First-principles data

Compound	Symmetry	Theory	Result
C15H14O5	P21	r2SCAN+rVV10	mean Bader effective charge Q_B of C 0.32 e; mean Bader effective charge Q_B of H 0.08 e; mean Bader effective charge Q_B of O -1.18 e
PmScS₃	Pnma, no. 62	r2SCAN	b-axis hole mass m_h,b 0.31 m0; hole eff. mass (c direction) 1.4 m0; a-axis hole effective mass 1.7 m0
Rb3K2InI6	C2/m	r2SCAN+rVV10	atomic volume 45.5 Å3/atom
Cs₃Rb₄AgF₈	C2/m, no. 12	r2SCAN	electron effective mass for density of states calculations 0.64 m0; effective conduction band density of states (300 K) 1.3e+19 cm⁻³; spacing of the two lowest CBs 1.48 eV; hole mass 50 m0; hole DOS effective mass 21 m0; VB effective density of states at room temperature 2.4e+21 cm⁻³
MnGa₂SeS₃	P1, no. 1	r2SCAN shifted to the HSE06 gap	589 nm refractive index for polarization 39° off the c-axis 2.44; refractive index at 589 nm in a direction 42° from the a axis 2.47; n (λ = 589 nm, E at 49° to b) 2.48
Sr₂Mn(CO₃)F₅	P2₁/c, no. 14	r2SCAN+U	energy separation between the spin-up and spin-down valence band maxima 0.83 eV; fully spin-polarised energy range at the bottom of the conduction band 2.13 eV
Mn₂Co₄GaGe	R3̄m, no. 166	r2SCAN	(ρλ)_max (worst transport axis) 14.4 ×10⁻¹⁶ Ω m²; current spin polarisation P 75 %
Ti2Ta	P6/mmm	r2SCAN	plasma energy ħω_p 3.55 eV; root-mean-square Fermi velocity 3.42 ×10⁵ m/s; product of resistivity and mean free path 14.4 ×10⁻¹⁶ Ω m²; plasma frequency along the direction where it is lowest 3.20 eV; maximum plasma energy ħω_p 4.15 eV; resistivity scaling figure of merit ρλ for the best axis 11.2 ×10⁻¹⁶ Ω m²